When the aqueous GeH2(SiH3)-OH + F⁻ reaction (Ge–O cleavage, SiGe cluster model) (3 further explicit waters, etchant at 1 mol/L, associative path) is calculated with r2SCAN-D4/SMD//B3LYP-D4 (remark: this method missed its lab check), the Gibbs energy of the reactant complex relative to the separated reactants (25 °C) is 21.3 kJ/mol, the Gibbs energy of the first intermediate relative to the separated reactants (adduct, 25 °C) is 40.4 kJ/mol, the Gibbs energy of the second transition state relative to the separated reactants (H transfer, 25 °C) is 60.3 kJ/mol, the Gibbs energy of the second intermediate relative to the separated reactants (adduct, 25 °C) is 60.7 kJ/mol and the Gibbs energy of the product complex relative to the separated reactants (25 °C) is 40.9 kJ/mol.
We ran transition-state theory on r2SCAN+rVV10 on the reaction O-H* + Si(nPr)(OMe)3 → O-Si(nPr)(OMe)2* + MeOH (Si(nPr)(OMe)3 = trimethoxy(propyl)silane) on methylated a-SiO2 representing SiOCH, with surface densities of 2.8 nm⁻² for Si-CH3 and 1.4 nm⁻² for OH (1.45 nm² cell, gas at 10 Pa) (remark: this method missed its lab check on sticking probabilities; one patch of a glass that a learned potential made; the saddle covers only part of the step; the slab may have a lower form) and found that its log10 of the net rate per site in s⁻¹, ignoring competing reactions (150 °C) is -7.9, its log10 of the net rate per site in s⁻¹, ignoring competing reactions (250 °C) is -7.3, its log10 of the net rate per site in s⁻¹, ignoring competing reactions (350 °C) is -6.9 and its log10 of the net rate per site in s⁻¹, ignoring competing reactions (450 °C) is -6.6.
We ran HSE06 ΔSCF on r2SCAN+rVV10 geometries on a surface O atom (bonded to Ga and In, and to Ga of the adsorbate; 0.1 Å below the adsorbate-free surface's top heavy atom) beside intact adsorbed GaMe3 on clean a-InGaZnO4 slab (coverage 0.86 per nm²) (remark: its lab check passed, but had no case like this; one small patch, and a learned potential made the glass; at best metastable, as a reacted form is lower) and found that its core-level O 1s binding energy (from the vacuum level of the adsorbate-free surface, calibrated to one measured line) is 536.20 eV and its core-level O 1s binding-energy shift (relative to the substrate's own line) is 0.16 eV.
We ran r2SCAN on r2SCAN+rVV10 geometries on a C atom (bonded to 3 H and N; one of 6 alike) of intact adsorbed HfCp(NMe2)3 on bare (110) face of RuAl (coverage 1.00 per nm²) (remark: partly dissociated, with a bond stretched by over 18%; at best metastable, as a reacted form is lower) and found that its Bader charge of C (ground state) is 0.30 e, its Bader charge of C (with the core hole, counting its charge) is -0.81 e, its adsorbate's gain of Bader electrons with the core hole (which overstates the charge transfer) is 0.60 and its range of the initial-state C 1s shifts over the like atoms (highest less lowest) is 0.76 eV.
When the reaction HfCp2Me2 → Hf(C5H5)2Me* + Me* (HfCp2Me2 = bis(cyclopentadienyl)dimethylhafnium) at a full inhibitor layer of pyridine (bound by pyridine → C5H4N* + ½ H2; 4.7 per nm²) on bare (110) face of tungsten (1.48 nm² cell, gas at 10 Pa) is calculated with transition-state theory on r2SCAN+rVV10 (remark: not checked against measurements; a higher saddle may lie on the way; the reference layer relaxed to a lower form; with estimated vibrations), the log10 of the net rate per site in s⁻¹, ignoring competing reactions (150 °C) is -34.4, the log10 of the net rate per site in s⁻¹, ignoring competing reactions (250 °C) is -28.6 and the log10 of the net rate per site in s⁻¹, ignoring competing reactions (350 °C) is -24.6.
When a germanium–silicon defect pair (Ge(Si)–Si(i)) in silicon (Si) (charge 0, Cs symmetry, atom: the defect's Si, with 4 Si and 1 Ge as neighbours) is calculated with PBEsol at r2SCAN's lattice, the single-atom (Einstein) wavenumber (stiffest axis, with all other atoms held, 64-site cell, one k-point) is 356 cm-1.
We ran r2SCAN on silicon substituting for nitrogen (SiN) in aluminum nitride (AlN) (net spin 1 μB at charge +4 and 2 μB at charge +3) (remark: it has rearranged away from the named sites; one charge is never the lowest (negative U); a lower electronic state was found; an unsure charge correction; such energies were too low in their lab check) and found that its vertical emission energy if radiative (electron capture at charge +4) is 2.48 eV and its vertical photoionization energy (hole release from charge +4) is 2.42 eV.
When t-Hf0.5Zr0.5O2:Al (P42/nmc) with 6.25% Al on the cation sublattice and 1.56% charge-compensating V_O on the O sublattice (clamped to the polar phase's (111) plane at -3% biaxial strain, in its own lowest orientation, one quasi-random Hf15Zr15Al2O63 cell) is calculated with r2SCAN+rVV10 (remark: this method missed its lab check; the tetragonal cell is distorted, and is tetragonal only on average), the energy relative to the antipolar Pbca film is -46.2 meV per formula unit.
When the reaction SiClI2* → SiClI* + I* on Si-terminated ZrSi2(021) (axes c < a < b) is calculated with rev-vdW-DF2, the Si-I distance in the transition state (breaking bond) is 2.86 Å, the magnitude of the transition state's imaginary frequency (rigid slab) is 111 cm-1, the net Bader charge on the adsorbate in the transition state is -0.47 e and the zero-point correction to the forward barrier is -0.02 eV.
When a free-standing (010) film of 8 cation layers cut from non-polar orthorhombic (Pbcn) Hf0.5Zr0.5O2 (indexed on a 4.9 × 5.7 × 5.2 Å cell, Hf and Zr in alternate planes, bare) is calculated with r2SCAN+rVV10 (remark: not checked against measurements), the mean bond length of O bound to 2 cations (at the face with the higher vacuum level) is 2.02 Å, the mean Bader charge of O bound to 2 cations (at the face with the higher vacuum level) is -1.28 e, the mean bond length of O bound to 3 cations (at the face with the higher vacuum level) is 2.09 Å and the mean Bader charge of O bound to 3 cations (at the face with the higher vacuum level) is -1.32 e.
When GaMe3 adsorbed on a free monolayer of MoS2, with one top S in 16 missing (coverage 0.72 per nm², intact) is calculated with r2SCAN+rVV10, the deformation energy of the surface is 0.00 eV, the deformation energy of the adsorbate is 0.04 eV, the interaction energy of the deformed adsorbate and surface is -0.63 eV and the nonlocal dispersion term of the adsorption energy is -0.37 eV.
When the reaction [C6H6N]* + MoCl5 → Cl* + [C6H6N]MoCl4* at a full inhibitor layer of aniline (bound by aniline + OH* → C6H6N* + H2O; 3.9 per nm²) on amorphous Ta2O5 with 4.7 OH/nm² (1.27 nm² cell) is calculated with optB88-vdW//r2SCAN+rVV10 (remark: not checked against measurements; from a constrained structure, not a true saddle; one patch of a glass that a learned potential made; the slab has a lower form; the top may be a constrained point on the way into the layer), the transition-state energy (relative to the separated reactants) is -0.33 eV.
When V_O–H complex near the a-SiO2/a-InGaZnO4 interface, model 2 (0.5 Å into the amorphous InGaZnO4 from interface 1) is calculated with HSE06 (remark: one site in one model; includes a wider rearrangement of the stack; a lower structure may be missing; not checked against measurements), the binding energy (positive if bound) relative to a free H atom (Fermi level at the CBM of amorphous InGaZnO4) is 2.90 eV.
We ran rev-vdW-DF2//r2SCAN+rVV10 on the etch reaction InF3(s) + 2 CH4(g) → InF(CH3)2(g) + 2 HF(g) of solid InF3 (R-3c) (remark: only r2SCAN+rVV10 has a lab check's verdict) and found that its overall reaction energy per atom removed is 4.14 eV.
When a Zn atom (bonded to 4 O; 3.76 Å from the defect) at an O vacancy (charge 0; the missing O was bonded to 2 In and 1 Ga; nearest metals In at 1.7 Å, In at 1.8 Å, Ga at 2.4 Å, In at 3.0 Å and Ga at 3.4 Å) in non-crystalline In–Ga–Zn oxide with [In]:[Ga]:[Zn] = 3:2:1 is calculated with LAK on r2SCAN geometries (remark: such values missed their lab check; a learned potential made the glass), the quadrupole coupling C_Q of ⁶⁷Zn is 21.1 MHz.
We ran r2SCAN+rVV10 on Ti-site-substituted CaTiO3 in the perovskite structure (1 Sn per 8 f.u.) (stress-free, space group P1) (remark: not checked against measurements) and found that its largest displacement of O from its ideal site is 0.53 Å.